Calculated properties

According to DFT (PBEsol), a (10-10)-oriented film of GdPt2In (~8 Å thick, outermost Gd replaced by La) has a net magnetic moment μ of 0.9 μ_B/atom.